DFT (PBEsol) gives Mo self-diffusion along the Σ5 (001) twist grain boundary in bcc Mo (remark: the same calculation in r2SCAN missed its lab check) a migration barrier of the Mo vacancy (along [310]) of 0.46 eV, a migration barrier of the Mo vacancy (along [-130]) of 0.46 eV, a migration barrier of the Mo self-interstitial (along [310]) of 0.20 eV and a migration barrier of the Mo self-interstitial (along [-130]) of 0.20 eV.

DFT (PBEsol) predicts that Mo self-diffusion along the coincidence interface of Mo(110) with Ti-terminated TiN(111) (matched at 14:13 surface cells, rotated by 0.8°, TiN strained by 0.2% and -2.7%) (remark: the same calculation in r2SCAN missed its lab check; an idealized interface) has a migration barrier of the Mo vacancy (along [-111]) of 0.96 eV, a migration barrier of the Mo vacancy (along [1-12]) of 0.96 eV, a migration barrier of the Mo self-interstitial (along [-111]) of 0.35 eV and a migration barrier of the Mo self-interstitial (along [1-12]) of 0.35 eV.